Calculated properties

* BaPtP (P2_13, cubic), (100) face: r2SCAN vacuum work function 2.98 eV
* ThAsSe (P4/nmm, tetragonal): r2SCAN+rVV10 formation enthalpy -1.66 eV/atom
* NaMgScBr6 (C2, monoclinic): r2SCAN+rVV10 average volume per atom 28.2 Å³ per atom
* CsBa2Pb3F11 (Cm, monoclinic): r2SCAN net spin moment 0.00 μB/atom
* Ba2TaSbO6 (Fm-3m, cubic): r2SCAN net spin moment 0.00 μB/atom
* RbYZnTe3 (Pnma, orthorhombic): r2SCAN+rVV10 average volume per atom 34.9 Å³ per atom
* IrPtSi (Pnma, orthorhombic), (101) face: r2SCAN E_surf 2.21 J m-2
* V_O3 (threefold site) with one Sn neighbor in 5 nm of HfO2 over 2.6 nm of SiO2: VASP (HSE06 single points, Freysoldt) binding energy 0.390 eV, memory window (MW) 1.92 V, log10 retention time (s) 0.804, common logarithm of the time to erase in seconds -1.47
* Li2W2O7 (I4/mmm, tetragonal): r2SCAN+D4 mass density 6.51 g/cc, decomposition energy (negative if stable) 178 meV/atom
* Mg3Pd2Hg (P4/mmm), (001) surface, another cut: r2SCAN vacuum work function 4.03 eV
* BaBi2O6 (P-31m), (0001) surface: band alignment in G0W0 (on r2SCAN's bands) ionisation energy of the most stable surface (G₀W₀) 6.26 eV, E_vac − E_CBM (G_0W_0) 3.03 eV
* AcRuGa2 (Cmcm, orthorhombic): r2SCAN average volume per atom 22.1 Å³ per atom
* Cs3Cu4Se4 (P2/m, monoclinic): PBE formation enthalpy -0.62 eV/atom
* Cd2Sb2O7 (Fd-3m): DD-r2SCANH with spin-orbit coupling smallest vertical gap relative to the band gap E_g, both from DD-r2SCANH 0.09 eV
* AuOF (P2_1/c, monoclinic): r2SCAN+D4 average volume per atom 14.2 Å³ per atom
* C defect in Al40Ga8N48 (−1% strain): HSE (32% exact exchange) with Kumagai-Oba charge correction depth of the (+/−) level 1.53 eV, optical ionization energy 3.15 eV